Relaxed structures from a DFT study of Rh(CO) adsorbed on Al/Rh-terminated RhAl(110) precovered with 4.9 AlCl per nm²

They can include metastable forms and reference structures, such as a clean host or a free molecule. Learned potentials proposed many of the starting structures, and made any amorphous part.

A slab (Al37CCl5ORh33), relaxed in rev-vdW-DF2 with the first 32 atoms held:
77
Lattice="10.3569 0 0 -3.4523 9.7646 0 0 0 25" pbc="T T F"
Rh 0.863 1.221 6
Al 3.452 1.221 6
Rh 6.042 1.221 6
Al 8.631 1.221 6
Al 0 3.662 6
Rh 2.589 3.662 6
Al 5.178 3.662 6
Rh 7.768 3.662 6
Rh -0.863 6.103 6
Al 1.726 6.103 6
Rh 4.315 6.103 6
Al 6.905 6.103 6
Al -1.726 8.544 6
Rh 0.863 8.544 6
Al 3.452 8.544 6
Rh 6.042 8.544 6
Al 0 0 8.114
Rh 2.589 0 8.114
Al 5.178 0 8.114
Rh 7.768 0 8.114
Rh -0.863 2.441 8.114
Al 1.726 2.441 8.114
Rh 4.315 2.441 8.114
Al 6.905 2.441 8.114
Al -1.726 4.882 8.114
Rh 0.863 4.882 8.114
Al 3.452 4.882 8.114
Rh 6.042 4.882 8.114
Rh -2.589 7.324 8.114
Al 0 7.324 8.114
Rh 2.589 7.324 8.114
Al 5.179 7.324 8.114
Rh 0.858 1.222 10.194
Al 3.437 1.209 10.216
Rh 6.045 1.212 10.208
Al 8.639 1.224 10.236
Rh 2.59 3.646 10.2
Al -0.001 3.672 10.244
Al 5.183 3.667 10.226
Rh 7.767 3.671 10.194
Rh -0.844 6.093 10.195
Al 1.719 6.102 10.249
Rh 4.305 6.123 10.197
Al 6.922 6.124 10.245
Al -1.747 8.521 10.243
Rh 0.888 8.527 10.219
Rh 6.007 8.568 10.228
Al 3.459 8.541 10.264
Rh 2.586 0.034 12.273
Rh 4.26 2.436 12.318
Rh 9.482 2.413 12.287
Al 6.923 2.504 12.304
Rh 0.879 4.938 12.334
Al 3.452 4.874 12.272
Rh 6.011 4.877 12.302
Rh 7.767 7.306 12.265
Al 1.702 9.717 12.339
Rh 2.628 7.306 12.44
Rh 4.351 9.76 12.402
Al 1.66 2.485 12.458
Al -1.722 4.88 12.517
Al 5.237 7.287 12.486
Al -0.053 7.366 12.45
Al -3.394 9.739 12.475
Al 5.173 3.71 14.302
Al 3.483 0.902 14.382
Rh 5.987 1.316 14.372
Al 8.541 1.595 14.403
Al 1.819 5.857 14.403
Al 3.333 8.668 14.439
Cl 3.578 4.593 15.67
Cl 0.819 6.681 16.09
Cl 4.409 7.983 16.136
Cl 2.505 0.975 16.247
C 5.995 1.292 16.272
Cl 9.436 1.79 16.299
O 5.987 1.288 17.42

A slab (Al37CCl5ORh33), relaxed in rev-vdW-DF2 with the first 32 atoms held:
77
Lattice="10.3569 0 0 -3.4523 9.7646 0 0 0 25" pbc="T T F"
Rh 0.863 1.221 6
Al 3.452 1.221 6
Rh 6.042 1.221 6
Al 8.631 1.221 6
Al 0 3.662 6
Rh 2.589 3.662 6
Al 5.178 3.662 6
Rh 7.768 3.662 6
Rh -0.863 6.103 6
Al 1.726 6.103 6
Rh 4.315 6.103 6
Al 6.905 6.103 6
Al -1.726 8.544 6
Rh 0.863 8.544 6
Al 3.452 8.544 6
Rh 6.042 8.544 6
Al 0 0 8.114
Rh 2.589 0 8.114
Al 5.178 0 8.114
Rh 7.768 0 8.114
Rh -0.863 2.441 8.114
Al 1.726 2.441 8.114
Rh 4.315 2.441 8.114
Al 6.905 2.441 8.114
Al -1.726 4.882 8.114
Rh 0.863 4.882 8.114
Al 3.452 4.882 8.114
Rh 6.042 4.882 8.114
Rh -2.589 7.324 8.114
Al 0 7.324 8.114
Rh 2.589 7.324 8.114
Al 5.179 7.324 8.114
Rh 0.86 1.223 10.21
Al 3.442 1.215 10.246
Rh 6.037 1.219 10.185
Al 8.645 1.229 10.244
Rh 2.599 3.638 10.213
Al 5.17 3.668 10.23
Rh 7.771 3.672 10.201
Rh -0.847 6.09 10.191
Al 1.721 6.098 10.242
Rh 4.31 6.112 10.198
Al 6.927 6.132 10.235
Rh 0.875 8.528 10.214
Al 3.456 8.531 10.239
Rh 6.01 8.57 10.217
Al -0.009 3.658 10.26
Al -1.733 8.53 10.258
Rh 2.623 0.056 12.333
Al 6.887 2.459 12.254
Al 3.414 4.829 12.311
Rh 0.858 4.93 12.308
Rh 6.042 4.876 12.277
Rh -2.563 7.312 12.263
Al 1.74 9.75 12.303
Rh 7.738 0.01 12.388
Rh 4.335 2.418 12.425
Rh 9.455 2.387 12.369
Al 1.658 2.478 12.45
Rh 2.577 7.334 12.366
Al 5.271 7.334 12.416
Al -3.378 9.739 12.442
Al 8.631 4.869 12.521
Al -0.041 7.37 12.473
Al 5.329 3.791 14.327
Al 3.534 0.995 14.398
Al 8.45 1.431 14.361
Al 1.785 5.818 14.418
Rh 4.233 6.067 14.402
Al 3.541 8.527 14.45
Cl 1.754 9.431 15.645
Cl 6.879 2.833 15.723
Cl 5.159 9.691 16.028
Cl 2.678 1.914 16.13
Cl 0.637 5.912 16.204
C 4.354 5.9 16.279
O 4.421 5.833 17.428

A slab (Al37CCl5ORh33), relaxed in rev-vdW-DF2 with the first 32 atoms held:
77
Lattice="10.3569 0 0 -3.4523 9.7646 0 0 0 25" pbc="T T F"
Rh 0.863 1.221 6
Al 3.452 1.221 6
Rh 6.042 1.221 6
Al 8.631 1.221 6
Al 0 3.662 6
Rh 2.589 3.662 6
Al 5.178 3.662 6
Rh 7.768 3.662 6
Rh -0.863 6.103 6
Al 1.726 6.103 6
Rh 4.315 6.103 6
Al 6.905 6.103 6
Al -1.726 8.544 6
Rh 0.863 8.544 6
Al 3.452 8.544 6
Rh 6.042 8.544 6
Al 0 0 8.114
Rh 2.589 0 8.114
Al 5.178 0 8.114
Rh 7.768 0 8.114
Rh -0.863 2.441 8.114
Al 1.726 2.441 8.114
Rh 4.315 2.441 8.114
Al 6.905 2.441 8.114
Al -1.726 4.882 8.114
Rh 0.863 4.882 8.114
Al 3.452 4.882 8.114
Rh 6.042 4.882 8.114
Rh -2.589 7.324 8.114
Al 0 7.324 8.114
Rh 2.589 7.324 8.114
Al 5.179 7.324 8.114
Rh 0.897 1.193 10.228
Al 3.439 1.223 10.245
Rh 6.044 1.232 10.176
Al 8.643 1.254 10.239
Al -0.018 3.642 10.25
Rh 2.588 3.659 10.209
Al 5.175 3.662 10.238
Rh 7.738 3.686 10.215
Rh -0.885 6.106 10.199
Al 1.725 6.083 10.219
Rh 4.305 6.107 10.202
Rh 6.071 8.537 10.219
Rh 0.845 8.552 10.199
Al 3.468 8.558 10.208
Al 6.899 6.1 10.256
Al -1.733 8.55 10.271
Al 5.18 0.011 12.27
Rh 7.74 0.011 12.277
Rh 4.293 2.387 12.299
Rh 9.474 2.445 12.269
Rh 0.877 4.921 12.303
Rh 6.042 4.899 12.329
Al -0.009 7.319 12.273
Rh 2.552 7.363 12.283
Al 5.201 7.381 12.332
Al 1.665 2.482 12.446
Al 3.47 4.792 12.44
Rh -2.571 7.305 12.443
Al 10.299 0.042 12.458
Al 6.889 2.441 12.53
Al -1.677 4.846 12.469
Rh -0.875 9.762 12.515
Al 1.64 6.103 14.312
Al 3.491 8.685 14.311
Al 3.734 1.315 14.411
Al 6.67 5.986 14.433
Rh 4.129 6.334 14.413
Al -1.593 8.382 14.462
Cl 5.631 0.181 15.68
Cl 0.136 7.114 15.707
Cl 7.665 5.057 16.067
Cl 2.893 2.176 16.158
Cl -2.807 8.856 16.155
C 4.331 6.108 16.279
O 4.398 6.001 17.424

A slab (Al37Cl5Rh32), relaxed in rev-vdW-DF2 with the first 32 atoms held:
74
Lattice="10.3569 0 0 -3.4523 9.7646 0 0 0 25" pbc="T T F"
Rh 0.863 1.221 6
Al 3.452 1.221 6
Rh 6.042 1.221 6
Al 8.631 1.221 6
Al 0 3.662 6
Rh 2.589 3.662 6
Al 5.178 3.662 6
Rh 7.768 3.662 6
Rh -0.863 6.103 6
Al 1.726 6.103 6
Rh 4.315 6.103 6
Al 6.905 6.103 6
Al -1.726 8.544 6
Rh 0.863 8.544 6
Al 3.452 8.544 6
Rh 6.042 8.544 6
Al 0 0 8.114
Rh 2.589 0 8.114
Al 5.178 0 8.114
Rh 7.768 0 8.114
Rh -0.863 2.441 8.114
Al 1.726 2.441 8.114
Rh 4.315 2.441 8.114
Al 6.905 2.441 8.114
Al -1.726 4.882 8.114
Rh 0.863 4.882 8.114
Al 3.452 4.882 8.114
Rh 6.042 4.882 8.114
Rh -2.589 7.324 8.114
Al 0 7.324 8.114
Rh 2.589 7.324 8.114
Al 5.179 7.324 8.114
Rh 0.863 1.22 10.207
Al 3.444 1.215 10.228
Rh 6.046 1.214 10.239
Al 8.638 1.22 10.229
Rh 2.601 3.638 10.198
Al -0.005 3.672 10.225
Al 5.187 3.665 10.226
Rh 7.766 3.668 10.201
Rh -0.846 6.091 10.194
Al 1.714 6.108 10.23
Rh 4.308 6.124 10.212
Al 6.929 6.118 10.242
Al -1.743 8.521 10.239
Rh 0.882 8.529 10.225
Rh 6 8.571 10.228
Al 3.456 8.541 10.256
Al 3.414 4.893 12.223
Rh 2.611 0.038 12.305
Rh 9.465 2.424 12.289
Al 6.896 2.466 12.317
Rh 0.871 4.936 12.313
Rh 6.021 4.852 12.328
Rh -2.58 7.303 12.265
Al 1.727 9.75 12.318
Rh 4.293 2.441 12.429
Al 1.645 2.496 12.41
Al 5.258 7.265 12.403
Al -0.064 7.365 12.433
Al -3.371 9.726 12.418
Rh 7.785 0 12.489
Al -1.723 4.882 12.512
Rh 2.594 7.323 12.47
Al 3.384 1.063 14.293
Al 8.709 1.453 14.306
Al 5.006 3.915 14.262
Al 1.698 5.861 14.393
Al 3.505 8.495 14.377
Cl 3.604 4.718 15.794
Cl 0.588 6.374 16.125
Cl 8.527 1.988 16.333
Cl 3.687 0.937 16.373
Cl 3.748 8.362 16.456
